When rutile TiO2 with 5 Hf for Ti in 8 formula units (one quasi-random cell, stress-free, space group Imm2) is calculated with r²SCAN+rVV10 (remark: not checked against measurements), the mean bond length of Hf is 2.074 Å, the shortest bond of Hf is 2.040 Å, the effective coordination number of Hf is 6, the largest displacement of Hf from its ideal site is 0.06 Å, the mean bond length of Ti is 1.957 Å and the shortest bond of Ti is 1.852 Å. When beta′-CuZn (monocrystalline with (110) top facet, current flow in the plane of that facet and normal to [001], zero surface specularity) is calculated with r²SCAN + a Boltzmann size-effect model (remark: not checked against measurements; its bulk resistivity comes from a calculation that missed its lab check), the thin-film resistivity at 295 K (5 nm thick) is 9.20 μΩ cm, the thin-film resistivity at 295 K (10 nm thick) is 6.83 μΩ cm and the thin-film resistivity at 295 K (20 nm thick) is 5.40 μΩ cm. We ran PBEsol on rescaled r²SCAN geometries on a free-standing 0.65 nm diameter [111] nanowire of cubic NiAl intermetallic [#221] (14 atoms/cell, cell formula Al$_7$Ni$_7$) (remark: not checked against measurements) and found that its excess energy over the bulk crystal (0 K) is 1.009 eV/atom and its excess energy per nominal surface area (0 K) is 2.24 J/m². We ran rev-vdW-DF2 on the reaction SiH3OC(CH3)(CHC(CH3)(O))* → acac* + SiH3* on Sc/Si-terminated ScSi(010) (axes c < a < b) (acac: acetylacetonate) (remark: this method missed its lab check; the program warned about an electronic state; a lower, chelated state may have been missed; it probably has a faster way to split) and found that its activation barrier from the adsorbed reactant is 0.19 eV. When gaseous CF2CCHCCF is calculated with PBE0-D3(BJ), the shortest C-F distance is 1.270 Å, the longest C-F distance is 1.32 Å, the shortest C-C distance is 1.200 Å, the longest C-C distance is 1.42 Å and the C-H distance is 1.09 Å. We ran r²SCAN + transition-state theory on hydrogen interstitial defect in a-Ga-Zn-O, Ga/Zn = 1/1 (162-atom supercell, sample 8) (remark: a learned potential made the glass; the activation energy is too high, to judge by measurements) and found that its activation energy of the defect's diffusivity (charge +1, 100 to 400 °C) is 1.00 eV and its log10 of the diffusivity's Arrhenius prefactor in cm²/s (charge +1, 100 to 400 °C) is -2.2. We ran r²SCAN on interstitial Mg in anatase TiO2 [I41/amd] (in the lowest form on its migration path) (remark: not checked against measurements) and found that its lowest principal value of the elastic dipole (positive if it expands the crystal) (charge +2, Fermi level at the valence band top) is 5.9 eV, its middle principal value of the elastic dipole (positive if it expands the crystal) (charge +2, Fermi level at the valence band top) is 9.7 eV and its highest principal value of the elastic dipole (positive if it expands the crystal) (charge +2, Fermi level at the valence band top) is 18.0 eV. We ran HSE06 on a H–O defect pair (H$_{i}$–O$_{N}$) in wurtzite AlN (charge +1, spin 1/2, about Cs symmetry, nucleus: Al with 4 N at 1.88 to 1.90 Å, 3.96 Å from the atom with the most spin, mean of 2 alike) (remark: this charge is never the stable one; the isotropic part lacks core polarization) and found that its isotropic ²⁷Al hyperfine coupling a is 27.0 MHz and its axial ²⁷Al hyperfine coupling b (A∥ = a + 2b) is 3.18 MHz. When Mn on Al's site at the intrinsic stacking fault on (111) in cubic aluminum antimonide (AlSb) [#216] (net charge -1 e) is calculated with PBEsol on r²SCAN geometries (remark: not checked against measurements), the segregation energy (on the site nearest the fault plane, negative if bound, from the side of the polar fault on which the guest's energy is lower) is -0.001 eV and the segregation energy (on the lowest site near the fault, negative if bound, from the side of the polar fault on which the guest's energy is lower) is -0.012 eV. We ran DD-r²SCAN on a native Hf interstitial in monoclinic HfO$_2$ [#14] (total spin moment of 0 μB in the +4 charge state and 1 μB in the +3 charge state) (remark: an unsure charge correction; such values missed their lab check) and found that its relaxation energy (charge +4, from the geometry of charge +3) is 0.88 eV, its Huang Rhys factor (charge +4, from the geometry of charge +3) is 20, its effective phonon energy (charge +4, along the +4/+3 configuration coordinate) is 37 meV, its relaxation energy (charge +3, from the geometry of charge +4) is 0.89 eV, its Huang Rhys factor (charge +3, from the geometry of charge +4) is 20 and its effective phonon energy (charge +3, along the +4/+3 configuration coordinate) is 37 meV. We ran r²SCAN+rVV10 on the band of the bend of SiH bonded to Cl and two Si (the higher in wavenumber of 2 such; one mode per cell) at the reacting site before the step Cl* + H* → HCl(g) (with both atoms from the first of two neighbouring top atoms that aren't dimerised (SiH-Cl and SiH-H); each site atom also has an outer H) on otherwise hydrogen-saturated 2×1 silicon (001) surface (slab model with a cell area of 2.4 nm²) (remark: not checked against measurements; this method's intensities are noisy on Si and Ge, and weak ones by twofold or more) and found that its infrared intensity (per cell, field normal to the surface) is 16 km/mol. When RhCp(CO)2 adsorbed on Rh(211) is calculated with RPBE//rev-vdW-DF2 (remark: the same calculation in rev-vdW-DF2 missed its lab check on binding energies; a bond is so stretched that an adsorbate may be little more than its pieces), the harmonic free energy of adsorption at 10 Pa (200 °C) is -1.19 eV, the harmonic free energy of adsorption at 10 Pa (300 °C) is -0.89 eV and the harmonic free energy of adsorption at 10 Pa (400 °C) is -0.60 eV.